Computed values

At the r²SCAN level, La2Ir4ZnSi3 (P-4m2) shows a N(E$_{F}$) with SOC of 0.60 per eV per atom and an E$_{coh}$ (SOC) of 5.86 eV per atom. According to r²SCAN, ZrCaO$_{3}$ (R$\bar{3}$c) has a m$_{e}$* (∥ ab) of 0.83 m_0 and an electron m* (∥ c) of 0.96 m_0. At the r2SCAN+U level, Ce$_{2}$NCl$_{2}$F (Ibam) shows a m$_{h}$* along c of 47 m_0. According to r²SCAN, CrAgO$_{3}$F (C2/m) has a B/G of 3.00, a longitudinal sound velocity v$_{L}$ of 2.07 km s⁻¹, a transverse wave speed c$_{T}$ of 0.99 km s⁻¹, an average sound velocity of 1.12 km s⁻¹, a T$_{D}$ of 136 K and a glass limit of κ$_{lat}$ of 0.38 W/m-K. At the r²SCAN level, AgAlSbS4 (Imma) shows an interband ε$_{2}$ at 0.5 eV of 1.7, an interband ε$_{2}$ at 0.75 eV of 0.44, an interband ε$_{2}$ at 1 eV of 1.3, an interband ε$_{2}$ at 1.25 eV of 2.0, an interband ε$_{2}$ at 1.5 eV of 1.6 and an interband ε$_{2}$ at 2 eV of 1.5. At the r2SCAN+rVV10 level, Bi$_{4}$AuPd$_{3}$Sr$_{2}$ (P$\bar{4}$m2) shows an interband ε$_{2}$ at 3 eV of 8.8 and an interband ε$_{2}$ at 5 eV of 6.6. At the r²SCAN level, LiH2C5O4 (P-1) shows a calculated direct band gap of 3.39 eV. According to r²SCAN, InZn$_{5}$Ca$_{12}$ (Immm) has a nearest-neighbour Zn–Zn distance of 2.56 angstrom, a shortest Ca–Zn bond length of 3.06 angstrom and a shortest Ca–In bond length of 3.42 angstrom.